First-principles data

crystal	method	remark	valence band offset of the film with respect to the substrate [eV]	conduction band offset of the film with respect to the substrate [eV]
Fm-3m MgSe(100) on F-43m GaSb(100)	r2SCAN+rVV10 with HSE06 band edges	-	-1.92	0.00
Si2CN4 (100)/In2O3 (100) interface	r2SCAN+rVV10 with HSE06 band edges	-	0.38	3.54
P63/mmc GaSe(0001) on R-3m MgAl2Se4(0001)	r2SCAN+rVV10 with HSE06 band edges	-	-0.10	-0.27
C2/m MnPS3(001) on Pmn21 Cu2HgSiS4(110)	r2SCAN+rVV10 with HSE06 band edges	-	-1.18	0.17
WSe2 (0001)/CrI3 (0001) interface	r2SCAN+rVV10 with HSE06 band edges	-	0.62	0.56
ZnTiO3 (0001)/GeSe (100) interface	r2SCAN+rVV10 with HSE06 band edges	-	-2.09	1.33
RbTbSe2 (10-14)/NbRuSb (110) interface	r2SCAN+rVV10 with HSE06 band edges	4f levels left out	-1.26	0.28
P-3m1 CaMg2Sb2(0001) on P-421m BaS3(101)	r2SCAN+rVV10 with HSE06 band edges	-	1.48	0.20
Sc2O3 (110)/RuSi (110) interface	r2SCAN+rVV10 with HSE06 band edges	-	-4.00	0.99
ZnSiAs2 (110)/AlInP2 (112) [zincblende (110)] interface, coincidence cell 3	r2SCAN+rVV10	not checked against measurements	0.50	0.02
SrSe (100)/Mg3Nb6O11 (01-12) interface	r2SCAN+rVV10 with HSE06 band edges	-	-2.14	-0.38
GaSb (100)/ZnSnSb2 (100) interface, coincidence cell 3	HSE06 hybrid DFT	not checked against measurements	-0.12	0.17